{"compound": "[Cr(H2O)6]³⁺ in aqueous solution", "system": "octahedral, spin multiplicity 4", "method": "B3LYP-D4/C-PCM with no outer waters", "shortest bond length from Cr to water [Å]": 1.988, "longest bond length from Cr to water [Å]": 1.996}